DFT results

MACE-MPA-0+D3(BJ) (machine-learned potential) gives TlInP2 in R3m (-1% biaxial strain in the (11-20) plane) an energy relative to the unstrained cell of 1.612 meV/atom and a mean in-plane stress, positive in tension of -0.969 GPa.

SevenNet-0 (machine-learned potential) predicts that LiMnO₂ in Fddd, orthorhombic (ε_biax = -1.5% in the (001) plane) has an energy relative to the unstrained cell of 2.822 meV/atom and a mean in-plane stress, positive in tension of -3.207 GPa.

LAK predicts that In4Ga2P3Sb3 in Cm (+1.6% biaxial strain in the (001) plane, other dimensions held) has an energy relative to the unstrained cell of 5.523 meV/atom and a mean in-plane stress, positive in tension of 1.874 GPa.

PET-MAD-S 1.6 (machine-learned potential) gives Hf₅CN₄ in R3̄m, rhombohedral (-1.5% uniaxial deformation along [11̄00]) an energy relative to the unstrained cell of 2.777 meV/atom and a uniaxial stress, positive in tension of -4.882 GPa.

PET-OMat-S (machine-learned potential) predicts that a sheet of TiGePTe2 (-1% biaxial strain in its plane) has an energy relative to the unstrained cell of 1.242 meV/atom and a mean in-plane stress, positive in tension of -0.846 N/m.

CHGNet 0.3.0 (machine-learned potential) predicts that stishovite (SiO₂) in P4₂/mnm, tetragonal (+3% uniaxial deformation along [110]) has an energy relative to the unstrained cell of 9.513 meV/atom and a uniaxial stress, positive in tension of 12.92 GPa.

PBEsol predicts that a 2D form of HfSSe (strained +2% along both in-plane axes) has an energy relative to the unstrained cell of 8.283 meV/atom and a mean in-plane stress, positive in tension of 1.718 N/m.

PET-OMat-S (machine-learned potential) predicts that In₂NSb in R3m, rhombohedral (+0.75% uniaxial deformation along [112̄0]) has an energy relative to the unstrained cell of 0.076 meV/atom and a uniaxial stress, positive in tension of 0.128 GPa.

PET-OMat-S (machine-learned potential) gives cubic Ti₂C ((001) biaxial strain, ε_∥ = +1%, ε_⊥ = 0) an energy relative to the unstrained cell of 2.440 meV/atom and a mean in-plane stress, positive in tension of 2.870 GPa.

PET-OMat-S (machine-learned potential) predicts that NiO in R3̄m, rhombohedral (ε_biax = -1.5% in the (0001) plane) has an energy relative to the unstrained cell of 4.032 meV/atom and a mean in-plane stress, positive in tension of -4.676 GPa.

SevenNet-l3i5 (machine-learned potential) predicts that TaNbP₂ in Pc, monoclinic (ε_biax = -1.5% in the (001) plane) has an energy relative to the unstrained cell of 8.407 meV/atom and a mean in-plane stress, positive in tension of -5.598 GPa.

PET-MAD-S 1.6 (machine-learned potential) predicts that Ba₃Si₆N₂O₁₂ in P3̄, trigonal (-1% uniaxial deformation along [11̄00]) has an energy relative to the unstrained cell of 0.559 meV/atom and a uniaxial stress, positive in tension of -1.298 GPa.

PBE gives V6PtSi in Pm-3 (-0.75% biaxial strain in the (001) plane) an energy relative to the unstrained cell of 1.877 meV/atom and a mean in-plane stress, positive in tension of -2.863 GPa.

PET-MAD-S 1.6 (machine-learned potential) predicts that Sc₂InGa₂N₅ in R3̄m, rhombohedral ((0001) biaxial strain, ε_∥ = +2.25%, ε_⊥ = 0) has an energy relative to the unstrained cell of 17.77 meV/atom and a mean in-plane stress, positive in tension of 11.12 GPa.

MACE-MPA-0 (machine-learned potential) gives HfZrN in Cmmm, orthorhombic (ε_biax = -0.8% in the (100) plane) an energy relative to the unstrained cell of 2.309 meV/atom and a mean in-plane stress, positive in tension of -2.946 GPa.

CHGNet 0.3.0 (machine-learned potential) predicts that Ga₂AsSb in R3m, rhombohedral (+4.5% uniaxial deformation along [0001], cell otherwise fixed) has an energy relative to the unstrained cell of 8.416 meV/atom and a uniaxial stress, positive in tension of 2.256 GPa.